The recoil ejection of H from the surface of clean Si(100)-p(2×2) (buckled dimers) + 5.1 HCl/nm² (H bonded to 1 surface Si atom and 0.81 Å lower than the highest atom, initial velocity along the outward normal, 1.18 nm² supercell, T = 0 K) was studied in r2SCAN, where its interatomic distance in the H–Si bond to the surface before momentum transfer equals 1.48 Å and its net Bader charge of the kicked hydrogen atom prior to recoil equals -0.59 e.